Simulation summary

Within ωB97M-V/SMD//B3LYP-D4 with no outer waters, the aqueous [B(HO₂)₂(OH)₂]⁻ ion (tetrahedral, singlet, ligand bound by 2 O, protonated at O ×2; ligand, in any protonation state: peroxide) is found to have a lowest Wiberg bond order from B to the ligand's O of 0.69, a highest Wiberg bond order from B to the ligand's O of 0.70, a lowest Wiberg bond order from B to hydroxide of 0.80 and a highest Wiberg bond order from B to hydroxide of 0.83.